Computed values

Task: estimate the MS0 result for a neutral vanadium vacancy (13-fold site) in V6Ge2P (P31m, #157) (supercell size: 27 atoms).
Answer: density of states within about 0.4 eV of the Fermi level 0.815 states/eV per atom

Task: estimate the r2SCAN meta-GGA result for a neutral barium vacancy (site 2 of 2) in Ba3Sc2TaO9 (P-3m1, #164) (supercell size: 30 atoms).
Answer: density of states within about 0.4 eV of the Fermi level 0.728 states/eV per atom